B<sub>4</sub>AsN<sub>3</sub> [P-43m] by revPBE => cell volume per atom 7.9 Å3/atom
B<sub>2</sub>AsSb [P-4m2], +2.4% biaxial strain in the (001) plane by DFT-PBE => cell volume per atom 16.8 Å3/atom